First-principles data

Formula  Case  Functional  Remark  Length of the Ge–O bond [angstrom]  Minimum Ge–Ge bond length [angstrom]  Longest Ge–Ge bond length [angstrom]  Germanium–fluorine bond distance to the adsorbate [angstrom]
germanium (100) surface (2×1) whose dimers each carry one hydrogen atom and one OH group, with all the groups on the same side of the row  surface Ge atom (bonded to O and 2 Ge, and to F of the adsorbate; 1.7 Å below the adsorbate-free surface's top heavy atom) beside reacted ClF3 (split into ClF (with no bond to the surface) and 2 × F (on Ge)), surface concentration Γ = 0.78 nm⁻²  r²SCAN+rVV10  other products may be lower  1.77  2.42  2.43  1.80